Simulation summary

r2SCAN meta-GGA predicts that a (010) slab of BaAg₅Zn₂ (Immm, No. 71) (d_slab = 11.4 Å) has an average nearest-neighbor distance of 2.699 angstrom, a film thickness t from the outermost nuclear positions of 10.13 angstrom and a minimum atomic pair distance r_min of 2.539 angstrom.
r2SCAN meta-GGA gives a thin (10-10)-oriented layer of TaW₆ (t_film ≈ 10 Å, surface ∥ parent {541}_cubic, outermost W → Mo) a N(E) within ~0.2 eV of E_F of 0.619 states/eV per atom.
HSE06 hybrid DFT predicts that a Sn(In) center in WPt₆In (P4/mmm, No. 123) (1/4 substitution) has a N(E) within ~0.4 eV of E_F of 0.509 states/eV per atom.
HISS predicts that a neutral O vacancy (site 1 of 3) in a sheet of PdN2O6 (36-atom cell) (remark: doubtful) has an E_vac − E_CBM of 4.41 eV.
GGA-PBEsol predicts that a Se(S) center (site 3 of 4) in In₅S₇ (C2/m, No. 12) (1/21 substitution) has a N(E) within ~0.4 eV of E_F of 0.153 states/eV per atom.
GGA-PBEsol gives a Si(Al) center (next to 2 Al and 10 Ni) in Ni₁₃Al₃ (Amm2, No. 38) (1/6 substitution) a length of lattice vector a of 5.052 angstrom, a unit cell dimension b of 7.987 angstrom, a lattice parameter c of 8.544 angstrom, an avg. dopant–NN distance (12 neighbors) of 2.478 angstrom and a relative variation of the volume per atom of -0.591 %.
r2SCAN meta-GGA predicts that Cl substituting for N (next to 3 Mo and 3 V) in V3Mo5N8 (P-3m1) (1 in 16) has a length of lattice vector a of 5.718 angstrom, a lattice parameter c of 5.551 angstrom, an avg. dopant–NN distance (6 neighbors) of 2.385 angstrom and a relative variation of the volume per atom of 3.841 %.
r2SCAN meta-GGA gives a (100) slab of Ag₃Te (I4/mmm, No. 139) (d_slab = 4.3 Å) an E_vac − E_CBM of 3.80 eV.
r2SCAN meta-GGA predicts that the (10-10) surface of Pt3Cu (R-3m) (6.3 Å film) has a calculated bandgap energy of 0.00 eV.
MACE-MPA-0 (machine-learned potential) gives FeCo₄Ni₃ (R3m, No. 160) (remark: without LO-TO splitting) a highest phonon wavenumber at q = 0 (without LO–TO splitting) of 259 cm^-1.
SevenNet-0 (machine-learned potential) gives Ni3GeSi (P-6m2) an elastic modulus C44 of 30.26 GPa, an isotropic Poisson ratio (VRH) of 0.399, a longitudinal sound velocity v_l (polycrystalline) of 5.484 km s⁻¹, a polycrystalline transverse sound velocity of 2.249 km s⁻¹ and an elastic Debye temperature θ_D of 326.6 K.
r2SCAN+D3(BJ) predicts that BiSb₃S₂Se₂Te₂ (Cm, No. 8) has a volume of 28.6 Å³/atom.
PET-MAD-S 1.6 (machine-learned potential) gives K₃F₂Br (Immm, No. 71) a volume of 25.3 Å³/atom.
GGA-PBEsol gives a (001) slab of AuCuIn (I4/mmm, No. 139) (d_slab = 6.8 Å) a WF of 4.32 eV.
r2SCAN meta-GGA predicts that an Au(Ir) center in Mg₂Ir₂Si (C2/m, No. 12) (1/12 substitution) has a ΔE_sub of 1.45 eV.
GGA-PBEsol gives the (100) surface of Sc5SnBi4 (I4/m) (9.4 Å film) a surface formation energy of 0.87 J/m^2.